1. amorphous TiO2 with 4.1 OH per nm², reaction O-H* + Ti(NMe2)4 → O-Ti(NMe2)3* + HNMe2 (Ti(NMe2)4 = tetrakis(dimethylamido)titanium), 1.46 nm² cell: r2SCAN+rVV10 (remark: one patch of a glass that a learned potential made) length of the Ti-O bond created by the reaction, measured in the product 1.81 Å